Simulation summary

The reaction ethanedithiol → HS* + C2H4* + HS* (in which further bonds part too; ethanedithiol = 1,2-ethanedithiol) on pristine Cu(111) (simulation cell cross-section 0.88 nm²) was studied in optB88-vdW//r2SCAN+rVV10 (remark: not checked against measurements; other bonds change too), where its adsorbed-product state energy with respect to the isolated reactants equals -1.86 eV.

An O atom (bonded to 1 In and 2 Ga at 1.85 to 2.11 Å) in amorphous indium gallium zinc oxide with an atomic ratio of In:Ga:Zn = 1:2:1 (defect-free, melt-quenched sample 2) was studied in LAK on r2SCAN geometries (remark: such values missed their lab check; a learned potential made the glass), where its oxygen-17 quadrupolar coupling C_Q equals 5.59 MHz.

An O atom (bonded to 1 In, 1 Ga and 2 Zn; 3.96 Å from the defect) at an O vacancy holding one H (charge -1; as H on metal; the missing O was bonded to 3 In and 1 Ga; nearest metals In at 2.1 Å, In at 2.3 Å, Ga at 2.4 Å, In at 2.6 Å and Ga at 3.7 Å) in amorphous InGaZnO4 was studied in HSE06 on r2SCAN geometries (remark: such values missed their lab check; a learned potential made the glass; metals trap two of the electrons, and in HSE06 such forms are almost never as stable as charge +1; the sign means little, as η is near 1), where its oxygen-17 quadrupolar coupling C_Q equals -2.50 MHz.

Within DFT-PBEsol, the band of the O-H stretch of OH bonded to two Ta (the lower in wavenumber of 2 such; one mode per cell) on a-Ta2O5 with 4.7 surface OH sites per nm² (supercell cross-section 1.3 nm²) (remark: one small patch, and a learned potential made the glass) is found to have a bond length averaged over the stretching bonds of 0.978 angstrom.